DFT results

formula, space group, case, method, remark, result
Hf2MnRh, P4/mmm, "+1.6% uniaxial strain along [110], other dimensions held", r2SCAN meta-GGA, without LO-TO splitting, highest phonon wavenumber at q = 0 (without LO–TO splitting) 243 cm-1
Cs2SeI4, I4/mmm, +1.5% biaxial strain in the (001) plane, r²SCAN+D4, -, min. optical phonon freq. at Γ (imag. as negative) 14.92 cm-1; average ε∞ 3.590; mean long-wavelength refractive index 1.895
Hf2MoPd, P4/mmm, -, r2SCAN meta-GGA, -, ρ_calc 12.86 g/cm3; average distance from each atom to its closest neighbor 2.847 Å; length of lattice vector a 3.326 Å; cell parameter along the c axis 6.530 Å; average distance from the Hf site to its 14 nearest neighbors 3.053 Å
HfSnO4, Cmmm, -1.5% biaxial strain in the (001) plane, PET-OMAD-S (machine-learned potential), -, strain-induced change in total energy 5.849 meV atom⁻¹; mean in-plane stress (negative in compression) -5.119 GPa
NaBaAgGeSe4, I-4, on the lattice of NaBaAgSnSe4, HSE06 hybrid DFT, -, computed band gap 1.88 eV
AlSiS, R-3m, +0.75% biaxial strain in the (0001) plane, r²SCAN+rVV10, -, mean atomic volume 21.6 Å³/atom
AuSnBi, F-43m, -, TM, doubtful, electronic DOS in a window of about ±0.2 eV centered on the Fermi energy 0.368 states/eV per atom
Pt9MgAl2, P-3m1, -, SCAN+rVV10, -, computed band gap 0.00 eV
MgCdZn4O6, P3m1, -, r²SCAN+D3(BJ), -, mean atomic volume 12.3 Å³/atom
CdMgAsO4F, C2/c, -, GGA-PBEsol, -, electron effective mass 0.33 m0
Ba3Au2Zn2As4, P-3m1, -, GGA-PBEsol, "doubtful: differences from other cells or methods may come from unequal k-meshes, smearings or other settings; without LO-TO splitting", highest phonon wavenumber at q = 0 (without LO–TO splitting) 193 cm-1
C3BrN, P2_1/m, -, PBEsol+D3, -, B0 23 GPa
TiHfTaGe6, P2, -, r2SCAN meta-GGA, -, minimum first-shell distance around Ta 2.693 Å; largest Ta–ligand distance in the first coordination shell 2.893 Å
Co2AlSi, Fm-3m, -, HISS, -, B0 212 GPa
Cu3Al, I4/mmm, on the lattice of Co3Al, MACE-MPA-0 (machine-learned potential), -, min. optical phonon freq. at Γ (imag. as negative) 184.7 cm-1
Zr2MoAu, P4/mmm, -, GGA-PBEsol, -, mean atomic volume 18.6 Å³/atom